Formula, Space group, Theory, Result
BeH₃Rb, P2₁/c, r2SCAN shifted to the HSE06 gap, refractive index at long wavelengths 1.58; electronic permittivity 2.50; refractive index at 589 nm 1.61; birefringence at long wavelengths 0.011; birefringence at 589 nm 0.013; Abbe number 35
Bi₄CdSe₇, P3̄m1, r2SCAN+rVV10 shifted to the HSE06 gap, refractive index at long wavelengths 3.88; electronic permittivity 15.1; refractive index at 589 nm 5.27; birefringence at long wavelengths 0.153; birefringence at 589 nm 0.475; onset of direct absorption at 1 per μm 1.34 eV
BaBi₂Te₄, Cmcm, r2SCAN+rVV10 shifted to the HSE06 gap, refractive index at long wavelengths 4.07; electronic permittivity 16.6; refractive index at 589 nm 5.52; birefringence at long wavelengths 0.439; birefringence at 589 nm 0.393; onset of direct absorption at 1 per μm 1.17 eV
CmHO, F4̄3m, r2SCAN shifted to the HSE06 gap, refractive index at long wavelengths 2.23; electronic permittivity 4.99; refractive index at 589 nm 2.32; Abbe number 19; onset of direct absorption at 1 per μm 4.02 eV; computed onset above band gap 0.40 eV